Calculated properties

tetragonal ZnTl2Se4 (No. 121) was studied in r2SCAN+rVV10, where its ΔH_f equals -0.4 eV per atom.
Within MS1, orthorhombic TiMoSi2 (No. 25) is found to have a ΔH_f of -0.3 eV per atom.
hexagonal Sc2CS (No. 194) was studied in vdW-DF-cx, where its ΔH_f equals -1.6 eV per atom.
Within PET-MAD-S 1.6 (machine-learned potential), monoclinic Ba2Ca2Ag4As3P (No. 8) is found to have a ΔH_f of -0.9 eV per atom.
YScIn2N4 (P4/mmm) was studied in HSE06, where its ΔH_f equals -0.8 eV per atom.
Within PET-OMat-S (machine-learned potential), orthorhombic MnFePt2Ni4 (No. 21) is found to have a ΔH_f of -0.2 eV per atom.
TaCoIrAl (Pmmm) was studied in MACE-MPA-0 (machine-learned potential), where its ΔH_f equals -0.5 eV per atom.
Within r2SCAN, tetragonal Sc6HfZrCu4 (No. 139) is found to have a ΔH_f of -0.2 eV per atom.
Within r2SCAN+SOC, tetragonal Y3Sc2InN6 (No. 123) is found to have a ΔH_f of -1.6 eV per atom.
Within r2SCAN+D3(BJ), trigonal NaBaLaCl6 (No. 143) (remark: doubtful: it includes the strain energy of another functional's geometry) is found to have a ΔH_f of -2.8 eV per atom.
hexagonal NbTiGe (No. 189) was studied in PBEsol, where its ΔH_f equals -0.6 eV per atom.
Within r2SCAN+D4, monoclinic Se2Cl (No. 12) (remark: doubtful: it includes the strain energy of another functional's geometry) is found to have a ΔH_f of -0.2 eV per atom.
BaCu2SnS2Se2 (C2) was studied in PET-OMAD-S (machine-learned potential), where its ΔH_f equals -0.7 eV per atom.
Within mBEEF, monoclinic TaNbWC2 (No. 10) (remark: doubtful: it includes the strain energy of another functional's geometry) is found to have a ΔH_f of -0.4 eV per atom.
Within r2SCAN, cubic LiMgPtP (No. 216) is found to have a ΔH_f of -0.6 eV per atom.
Within MS-B86bl, Y2ZrN3 (P-3m1) is found to have a ΔH_f of -1.7 eV per atom.
Within optB88-vdW, tetragonal Ge3C (No. 115) is found to have a ΔH_f of 0.5 eV per atom.
TaWMo2C4 (P3m1) was studied in PBEsol, where its ΔH_f equals -0.2 eV per atom.
Within HSE06, orthorhombic TiHf2NbC4 (No. 25) is found to have a ΔH_f of -1.0 eV per atom.
tetragonal SnSi3S8 (No. 81) was studied in PET-OMAD-S (machine-learned potential), where its ΔH_f equals -0.6 eV per atom.
Within MACE-MPA-0 (machine-learned potential), monoclinic CaNbSbO6 (No. 8) is found to have a ΔH_f of -2.4 eV per atom.
orthorhombic TiWCoCu (No. 47) was studied in PBEsol, where its ΔH_f equals 0.0 eV per atom.
Within PET-OMat-S (machine-learned potential), tetragonal Hf2Nb2Ga (No. 139) is found to have a ΔH_f of -0.2 eV per atom.
Within HSE06+D3(BJ), hexagonal AuGaSSe (No. 186) is found to have a ΔH_f of 0.0 eV per atom.
Within PET-OMat-S (machine-learned potential), MnRh2Al (Fm-3m) is found to have a ΔH_f of -0.7 eV per atom.
tetragonal AuCuInGaTe4 (No. 82) was studied in PBEsol, where its ΔH_f equals -0.2 eV per atom.
tetragonal Mg3Zn2Se5 (No. 119) was studied in PBEsol, where its ΔH_f equals -1.0 eV per atom.
tetragonal Ba2CuO2F2 (No. 139) was studied in r2SCAN+D3(BJ), where its ΔH_f equals -2.9 eV per atom.
Within PET-OMat-S (machine-learned potential), Cu3TaTe4 (P-43m) is found to have a ΔH_f of -0.3 eV per atom.
Within r2SCAN, cubic Au3TaTe4 (No. 215) (remark: doubtful: two programs disagree under PBEsol) is found to have a ΔH_f of -0.3 eV per atom.
monoclinic BaScAuTe3 (No. 11) was studied in r2SCAN, where its ΔH_f equals -1.3 eV per atom.
Within r2SCAN, MgCdPb2N4 (I-4) is found to have a ΔH_f of 0.3 eV per atom.